Computed values

## amorphous SiO2 with 4.1 OH per nm², reaction [C6H5O]* + HfCl4 → Cl* + [C6H5O]HfCl3 at a full inhibitor layer of phenol (bound by phenol + OH* → C6H5O* + H2O; 4.1 per nm²), 1.45 nm² cell, gas at 10 Pa
transition-state theory on HSE06-D3(BJ)//r2SCAN+rVV10 results
remark: not checked against measurements; one patch of a glass that a learned potential made; the slab has a lower form; with estimated vibrations
log10 of the net rate per site in s⁻¹ at 150 °C, ignoring competing reactions: -23.1
log10 of the net rate per site in s⁻¹ at 250 °C, ignoring competing reactions: -18.9
log10 of the net rate per site in s⁻¹ at 350 °C, ignoring competing reactions: -16.0

## β-Si3N4(0001) surface with 6.0 Cl atoms and 6.0 NH groups per nm², reaction N-H* + HfCl4 → N-HfCl3* + HCl, 1.50 nm² cell, gas at 10 Pa
transition-state theory on HSE06-D3(BJ)//r2SCAN+rVV10 results
remark: r2SCAN+rVV10 missed its lab check on sticking probabilities; a lower path may exist; with estimated vibrations
log10 k_fwd (k_fwd in s⁻¹, adsorbed reactant) at 250 °C: -22.2

## clean Cu(100), reaction Hf(NMe2)4 → C8H23HfN4* + H* (by C-H scission; Hf(NMe2)4 = tetrakis(dimethylamido)hafnium) at a full inhibitor layer of aniline (bound by aniline → C6H6N* + ½ H2; 3.9 per nm²), less one molecule per cell,, 1.01 nm² cell, gas at 10 Pa
transition-state theory on r2SCAN+rVV10 results
remark: not checked against measurements; from a constrained structure, not a true saddle; the inhibitors move aside, over an unknown barrier; with estimated vibrations
Arrhenius parameter E_a for the rate constant from the adsorbed state at 250 °C: 1.26 eV
log10 of the prefactor of the reaction from the adsorbed state in s⁻¹ at 250 °C: 9.9
log10 k_fwd (k_fwd in s⁻¹, adsorbed reactant) at 250 °C: -2.3
log10 of the reactive sticking coefficient at 250 °C: -12.1

## a-HfO2 slab with 6.7 surface OH per nm², reaction O-H* + Hf(NMe2)4 → O-Hf(NMe2)3* + HNMe2 (Hf(NMe2)4 = tetrakis(dimethylamido)hafnium) at a full inhibitor layer of imidazole (bound by imidazole + OH* → C3H3N2* + H2O; 3.3 per nm²), 1.19 nm² cell
HSE06-D3(BJ)//r2SCAN+rVV10 results
remark: not checked against measurements; one patch of a glass that a learned potential made
E_TS relative to the separated reactants: -1.33 eV
transition-state energy difference between the inhibited and uninhibited surfaces (inhibited − uninhibited, each at its best site): 0.72 eV
reaction energy to the adsorbed products, relative to the separated reactants: -1.91 eV
reaction energy from the separated reactants to the separated products: -2.26 eV

## 2×1 reconstruction of Si(100) with one NH2 and one H coadsorbed on each dimer and NH2 at the same end of every dimer in a row, reaction Ru(tmm)(CO)3 → Ru(tmm)(CO)2* + CO (Ru(tmm)(CO)3 = tricarbonyl(trimethylenemethane)ruthenium) at a full inhibitor layer of butanethiol (bound by BuSH + NH2* → C4H9S* + NH3; 3.4 per nm²), less one molecule per cell,, 1.18 nm² cell
optB88-vdW//r2SCAN+rVV10 results
remark: not checked against measurements
reaction energy to the adsorbed products, relative to the separated reactants: 0.84 eV

## clean W(110), pentakis(dimethylamido)tantalum adsorbed on a full inhibitor layer of butanethiol (bound by BuSH → C4H9S* + ½ H2; 6.1 per nm²), less one molecule per cell,, 1.48 nm² cell
optB88-vdW//r2SCAN+rVV10 results
remark: not checked against measurements; the reference layer relaxed to a lower form
molecular ΔE_ads (negative for binding): -0.90 eV

## TiN (100), bare, MoCl5 adsorbed on a full inhibitor layer of octylphosphonic acid (bound by OctPO3H2 → PC8H18O3* + ½ H2; 5.0 per nm²), 1.78 nm² cell
r2SCAN+rVV10 results
remark: the adsorbed precursor is ionized, so this holds only at about one per cell
minimum Cl(molecule)–H(inhibitor) distance: 2.84 angstrom
Δz of the precursor's Mo from the undisturbed layer's top heavy atom, positive above it: 1.9 angstrom
Bader charge of the adsorbate: -0.47 e

## a-Al2O3 slab with 7.2 surface OH per nm², reaction O-H* + MoO2Cl2 → O-MoO2Cl* + HCl at a full inhibitor layer of pinacolborane (bound by HBpin + H* → BC6H12O2* + H2; 2.7 per nm²), less one molecule per cell,, 1.11 nm² cell
rev-vdW-DF2//r2SCAN+rVV10 results
remark: not checked against measurements; one patch of a glass that a learned potential made; other bonds change too; the slab has a lower form
reaction energy to the adsorbed products, relative to the separated reactants: -1.35 eV
reaction energy from the separated reactants to the separated products: -0.62 eV

## amorphous MoO3 with 4.1 OH per nm² (a model of molybdenum's native oxide), reaction Ru(tmm)(CO)3 → Ru(tmm)(CO)2* + CO (Ru(tmm)(CO)3 = tricarbonyl(trimethylenemethane)ruthenium) at a full inhibitor layer of aniline (bound by aniline + OH* → C6H6N* + H2O; 2.7 per nm²), 1.46 nm² cell
HSE06-D3(BJ)//r2SCAN+rVV10 results
remark: not checked against measurements; one patch of a glass that a learned potential made
reaction energy to the adsorbed products, relative to the separated reactants: 0.54 eV

## clean Ru(0001), reaction Al(iBu)3 → Al(iBu)2* + iBu* (Al(iBu)3 = triisobutylaluminium) at a full inhibitor layer of aniline (bound by aniline → C6H6N* + ½ H2; 1.9 per nm²), 1.57 nm² cell, gas at 10 Pa
transition-state theory on r2SCAN+rVV10 results
remark: not checked against measurements; an unconfirmed saddle; with estimated vibrations
log10 of the prefactor of the reaction from the adsorbed state in s⁻¹ at 250 °C: 13.1
log10 k_fwd (k_fwd in s⁻¹, adsorbed reactant) at 250 °C: -0.7

## wz-CoO(0001) with 5.7 bridging OH nm⁻², as a model of the native oxide on cobalt, reaction [C6H6N]* + Ru(tmm)(CO)3 → [C6H6N]Ru(tmm)(CO)2* + CO (Ru(tmm)(CO)3 = tricarbonyl(trimethylenemethane)ruthenium) at a full inhibitor layer of aniline (bound by aniline + OH* → C6H6N* + H2O; 3.6 per nm²), 1.40 nm² cell, gas at 10 Pa
transition-state theory on HSE06-D3(BJ)//r2SCAN+rVV10 results
remark: not checked against measurements; from a constrained structure, not a true saddle; with estimated vibrations
log10 k_fwd (k_fwd in s⁻¹, adsorbed reactant) at 250 °C: -27.3

## Si0.5Ge0.5(100)-2×1 surface with one hydrogen atom bonded to each end of every dimer, reaction Ge-H* + PH2(tBu) → Ge-PH2* + isobutane (PH2(tBu) = (tert-butyl)phosphine), 1.22 nm² cell, gas at 10 Pa
transition-state theory on HSE06-D3(BJ)//r2SCAN+rVV10 results
remark: r2SCAN+rVV10 missed its lab check on sticking probabilities; a lower path may exist; a structure isn't fully relaxed; one random arrangement of the alloy; with estimated vibrations
log10 of the net rate per site in s⁻¹ at 150 °C, ignoring competing reactions: -30.4
log10 of the net rate per site in s⁻¹ at 250 °C, ignoring competing reactions: -24.6
log10 of the net rate per site in s⁻¹ at 350 °C, ignoring competing reactions: -20.7
log10 of the net rate per site in s⁻¹ at 450 °C, ignoring competing reactions: -17.8

## bare Mo(110), AlCl3 adsorbed, 1.12 nm² cell, gas at 10 Pa
transition-state theory on rev-vdW-DF2//r2SCAN+rVV10 results
remark: this method missed its lab check on desorption
log10(equilibrium coverage) of the molecularly adsorbed species at 250 °C, as a fraction of sites and with reactions neglected: 0.0

## bare cubic TaN(100), distorted, inhibitor layer of trimethoxy(propyl)silane (bound by Si(nPr)(OMe)3 → SiC6H15O3* + ½ H2), 1.54 nm² cell
rev-vdW-DF2//r2SCAN+rVV10 results
remark: r2SCAN+rVV10 missed its lab check on layers' densities and losses; its electronic state is in doubt
reaction energy per additional molecule on increasing the coverage from 0 to 0.6 nm⁻²: -2.54 eV

## disordered RuO2 layer on Ru(0001), with 3.8 OH per nm² (a model of ruthenium's native oxide), reaction O-H* + MoO2Br2 → O-MoO2Br* + HBr, 1.57 nm² cell, gas at 10 Pa
transition-state theory on optB88-vdW//r2SCAN+rVV10 results
remark: r2SCAN+rVV10 missed its lab check on sticking probabilities; its electronic state is in doubt; one patch of a glass that a learned potential made
log10 of the reactive sticking coefficient at 250 °C: 0.0

## Si(100)-(2×1) with H-Si-Si-H dimers versus OH-terminated amorphous SiO2 (4.1 groups/nm²), initial uptake of tetraisopropoxohafnium with no inhibitor, precursor at 10 Pa
transition-state theory on ωB97M-V//r2SCAN+rVV10 (no better than guessing on published processes) results
remark: r2SCAN+rVV10 missed its lab check on sticking probabilities; first steps on ideal surfaces, not a film's selectivity; one patch of a glass that a learned potential made; the limits are for a further step that takes 1 s or no time; the slab has a lower form; this approach missed its lab check on selectivity
log10 relative uptake rate (H-terminated Si vs. SiO2, 150 °C, lower limit): -12.4
log10 relative uptake rate (H-terminated Si vs. SiO2, 250 °C, lower limit): -11.3
log10 relative uptake rate (H-terminated Si vs. SiO2, 350 °C, lower limit): -10.5
upper bound on log10 of the ratio of the uptake rate on H-terminated Si to that on SiO2 at 150 °C: -9.5
upper bound on log10 of the ratio of the uptake rate on H-terminated Si to that on SiO2 at 250 °C: -9.1
upper bound on log10 of the ratio of the uptake rate on H-terminated Si to that on SiO2 at 350 °C: -8.8